Computed values

TiCuNaF₆ (space group P312) by PBE0 (remark: doubtful: it includes the strain energy of another functional's geometry) → ΔH_mix relative to Na₂TiF₆ (P-31m) and Cu₂TiF₆ (P-31m) 3.020 meV atom⁻¹